Simulation summary

Task: estimate the r2SCAN result for the (101) CuZn$_2$AlSe$_4$ surface (space group I$\bar{4}$2m, #121).
Answer: surface energy σ 0.5 J/m^2

Task: estimate the PBEsol result for Ca2TcC2 (space group Pnma).
Answer: density 3.88 g cm⁻³ and total DOS at the Fermi energy 0.21 per eV per atom